Calculated properties

[r2SCAN] Co2InGe (Fm-3m, no. 225): E_form = 0.17 eV atom⁻¹
[SevenNet-l3i5 (machine-learned potential)] V5RuFe4 (P4/mmm, no. 123) (remark: without LO-TO splitting): top zone-centre optical mode = 308 cm-1
[PBEsol] In2WO6 (I-42m): electron effective mass = 0.43 m_0
[PBEsol] HgCdSTe (R3m, no. 160) (remark: without LO-TO splitting): top zone-centre optical mode = 257 cm-1
[r2SCAN] Ba2CdF6 (I4/mmm, no. 139): ρ_calc = 5.570 g/cc, average nearest-neighbor distance = 2.364 angstrom, unit-cell parameter a = 4.424 angstrom, lattice parameter c = 15.27 angstrom, average nearest-neighbor distance at the 6-coordinate Cd site = 2.193 angstrom
[r2SCAN] α-SnS (Pnma), +1.6% biaxial strain in the (001) plane: calculated energy gap = 1.29 eV [measured: unstrained SnS (Pnma): band gap = 1.08 eV (300 K, optical absorption)]
[LDA] NaBe2Zn2P3 (R3m, no. 160), ordered, space group R3m, 50% unlike pairs (remark: doubtful: it includes the strain energy of another functional's geometry): energy relative to the R-3m ordering with 67% unlike pairs = -14.95 meV/atom
[rev-vdW-DF2] SnPbSSe (Pm, no. 6): electron effective mass = 0.20 m_0
[r2SCAN] CaNiGa6 (P4/mmm, no. 123) (remark: without LO-TO splitting): top zone-centre optical mode = 262 cm-1
[r2SCAN] SnClI3 (P6_3mc, no. 186) (remark: doubtful: it includes the strain energy of another functional's geometry): E_form = -0.73 eV atom⁻¹
[rVV10] Ge2H6O2S (Cmcm, no. 63), -1.5% [010] uniaxial strain: V/N = 13.6 Å^3/atom
[GAM] Hf2Pt6B (Fm-3m, no. 225): V/N = 15.8 Å^3/atom
[HSE06+D3(BJ)] C5H10F6N2O4S2 (P2_1/c, no. 14) (remark: doubtful: it includes the strain energy of another functional's geometry): E_form = -0.81 eV atom⁻¹
[r2SCAN] PtCo2CuRuAl5 (Cm, no. 8), +1.5% [010] uniaxial strain: distance from Al to its farthest first-shell neighbor = 3.078 angstrom, avg. transverse strain ε_T = -0.415 %
[PBEsol] YScZr6Cu4 (I4mm, no. 107) (remark: doubtful: it relaxed to a cell whose proportions differ from the given one's by over 8%): V/N = 19.2 Å^3/atom
[r2SCAN] K2ScInO4 (P-6m2, no. 187): hole effective mass m_h* harmonically averaged over directions = 1.300 m_0